Simulation summary

trigonal KLi2Ba4Fe2H15 (P-3m1)
functional: r2SCAN meta-GGA
magnetic moment: 0.00 μB per atom

rhombohedral NiPt3Ge4Te4 (R3)
functional: r²SCAN+rVV10
magnetic moment: 0.00 μB per atom

rhombohedral LaPa7O19 (R3m)
functional: HSEsol
magnetic moment: 0.00 μB per atom

tetragonal Be5PtTe6 (P42/mmc)
functional: r2SCAN meta-GGA
magnetic moment: 0.00 μB per atom

triclinic Sc4Zr3O12 (P-1)
functional: r2SCAN meta-GGA
magnetic moment: 0.00 μB per atom

Bi2Ti2O7 (I-42d)
functional: r2SCAN meta-GGA
magnetic moment: 0.00 μB per atom

hexagonal KNaMo2O4 (P63/mmc)
functional: r²SCAN+U
magnetic moment: 0.00 μB per atom